Computed values

HfVCN [P-6m2] by r2SCAN → volume 10.3 Å³ per atom
Rb2SrSnS4 [I-42m] by HSE06 → calculated band gap 3.48 eV
Cd7Se5Te2 [R-3m] by HSE06 → calculated band gap 0.00 eV
InTe [Pnnm] by PBEsol → density 6.713 g/cm³, mean distance to the nearest neighbour 2.861 Å, lattice constant a 4.612 Å, lattice constant b 11.74 Å, lattice constant c 4.429 Å, mean distance from Te to its 3 nearest neighbours 2.914 Å [experimental value: InTe (tetragonal, I4/mcm): density 6.29 g/cm³]
TaNb2CN2 [Amm2] by r2SCAN → lattice constant a 2.862 Å, lattice constant b 8.940 Å, lattice constant c 5.171 Å, density 10.21 g/cm³, mean distance to the nearest neighbour 2.229 Å
SrAgI5Br [P1] by PET-OMAD-S (machine-learned potential) → formation energy -0.84 eV per atom
SiH4 [C2/c], at p = 8 GPa by HSE06 → calculated band gap 5.00 eV
Ti2NbGe2Si4 [C222] by r2SCAN → density 5.579 g/cm³, mean distance to the nearest neighbour 2.567 Å, lattice constant a 4.811 Å, lattice constant b 8.324 Å, lattice constant c 6.634 Å, mean distance from the Nb site to its 10 nearest neighbours 2.725 Å